{"formula": "tetragonal HfNiP2", "sg": "No. 129", "xc": "r2SCAN meta-GGA", "mean Bader charge (Hf) [e]": 1.81, "mean Bader charge (Ni) [e]": 0.00, "mean Bader charge (P) [e]": -0.90}
{"formula": "Ca2YNi6Zn9", "sg": "P6/mmm", "xc": "r2SCAN meta-GGA", "mean Bader charge (Ca) [e]": 1.39, "mean Bader charge (Y) [e]": 1.64, "mean Bader charge (Ni) [e]": -0.57, "mean Bader charge (Zn) [e]": -0.11}
{"formula": "orthorhombic Sc11Ir4Ga9", "sg": "No. 65", "xc": "r2SCAN meta-GGA", "mean Bader charge (Sc) [e]": 1.48, "mean Bader charge (Ir) [e]": -1.90, "mean Bader charge (Ga) [e]": -0.96}
{"formula": "hexagonal Sc3Ni2PdGa3", "sg": "No. 189", "xc": "r2SCAN meta-GGA", "mean Bader charge (Sc) [e]": 1.55, "mean Bader charge (Ni) [e]": -1.22, "mean Bader charge (Pd) [e]": -1.10, "mean Bader charge (Ga) [e]": -0.37}
{"formula": "SrCaAgSi3", "sg": "Fmmm", "xc": "r2SCAN meta-GGA", "mean Bader charge (Sr) [e]": 1.39, "mean Bader charge (Ca) [e]": 1.42, "mean Bader charge (Ag) [e]": -0.73, "mean Bader charge (Si) [e]": -0.69}
{"formula": "orthorhombic RbKS", "sg": "No. 62", "xc": "r²SCAN+rVV10", "mean Bader charge (Rb) [e]": 0.77, "mean Bader charge (K) [e]": 0.76, "mean Bader charge (S) [e]": -1.53}
{"formula": "tetragonal Sc2Pd9Sb", "sg": "No. 123", "xc": "r2SCAN meta-GGA", "mean Bader charge (Sc) [e]": 1.67, "mean Bader charge (Pd) [e]": -0.45, "mean Bader charge (Sb) [e]": 0.68}
{"formula": "cubic CsYbCl3", "sg": "No. 221", "xc": "r²SCAN+rVV10", "mean Bader charge (Cs) [e]": 0.88, "mean Bader charge (Yb) [e]": 1.59, "mean Bader charge (Cl) [e]": -0.82}